DFT results

crystal  space group  theory  remark  formation energy [eV/atom]
RbNaOsO4  I-4  optPBE-vdW  -  -1.50
TaSi3C4  R3m  LAK  doubtful: it includes the strain energy of another functional's geometry  -0.10
Hf2ZrS4Se2  Cm  LDA  -  -1.58
Au2HgGeTe4  I-42m  AM05  doubtful: it includes the strain energy of another functional's geometry  -0.06